Formula	Symmetry	Case	Method	Remark	Quadrupolar coupling constant CQ for nitrogen-14 [MHz]	Voronoi atomic spin population ρ [electrons]
wurtzite AlN	P63mc	Zr on Al's site next to interstitial N, charge -1, spin 1/2, about C1 symmetry, nucleus: N with 2 Al at 1.78 to 1.89 Å and 1 Zr at 2.04 Å, part of the defect and with the most spin	r2SCAN on HSE06 geometries	this charge is never the stable one	3.28	0.411